Simulation summary

## MgTa2S4 (Imm2)
r2SCAN with independent particles and r2SCAN's gap results
ε∞ (IPA): 11.73
polarization anisotropy of the absorption onset: 0.13 eV

## rock-salt scandium arsenide
DFT-PBEsol results
D_calc: 5.03 g/cc
D(EF): 0.14 per eV per atom

## Bi(HCO2)3 (R3m)
DFT (r2SCAN) results
formation energy per atom: -1.0 eV atom⁻¹

## Cr2Ir2C (R-3m)
time-dependent r2SCAN results
main peak position of the TDDFT energy-loss function: 30.0 eV

## Li2HfI6 (P-31m)
r2SCAN+rVV10 results
pressure coefficient of the mean refractive index: 50.46 10⁻³ per GPa
maximum stress-optic coefficient: 15.41 per TPa
largest longitudinal-mode acousto-optic figure of merit: 67.09 10⁻¹⁵ s³/kg
maximum n⁷p²/(ρv) for Brillouin scattering: 1149 10⁻⁹ m² s/kg

## ScNbOs2 (Fm-3m)
DFT (r2SCAN) results
net magnetization: 0.0 μB per atom

## lead(II) oxide (P4/nmm)
hybrid DFT (HSE06) results
calculated band gap: 2.2 eV
experiment: band gap 1.92 eV (α-PbO litharge, tetragonal)

## CsBiCdCl6 (P312)
r2SCAN+rVV10 results
formation energy per atom: -1.6 eV atom⁻¹

## Rb2Be2O3 (Immm)
r2SCAN+rVV10 results
cell volume per atom: 19 Å³ per atom

## Ag3Sn (I4/mmm)
DFT (r2SCAN) results
net magnetization: 0.0 μB per atom

## CdSb2S3Br2 (C2/m)
r2SCAN+D4 results
electron density-of-states effective mass: 0.93 m_e
smallest vertical gap to the next band up among states near the conduction band edge: 0.32 eV
effective electron mass mn* in the direction of lowest mass: 0.16 m_e
maximum directional electron effective mass: 4.01 m_e
energy separation to the next conduction band at the CBM: 0.52 eV
m*_DOS,h: 3.38 m_e

## ErAlMoO6 (P312)
PET-OMat, Reuss's bound at 300 K, on a structure that the potential relaxed and DFT didn't results
Reuss-averaged bulk modulus BR at room temperature (ML potential): 148.9 GPa

## Br4Cl3F (Amm2)
r2SCAN+rVV10 results
formation energy per atom: -0.2 eV atom⁻¹

## half-Heusler ZrPtSn
r2SCAN+rVV10 results
remark: without LO-TO splitting
highest-frequency Γ mode without LO–TO splitting: 195 cm^-1

## KPaO3 (P4/mbm)
DFT (r2SCAN) results
cell volume per atom: 16 Å³ per atom

## SrRu2Ge2 (I4/mmm)
DFT (r2SCAN) results
net magnetization: 0.0 μB per atom